First-principles data

MgPd2O3 (C2/m)
functional: r2SCAN
mean distance between the palladium site and the 6 closest atoms: 2.314 Å

monoclinic TiPd3TeSe7 (Cm)
functional: r²SCAN+D3(BJ)
mean distance between the palladium site and the 6 closest atoms: 2.547 Å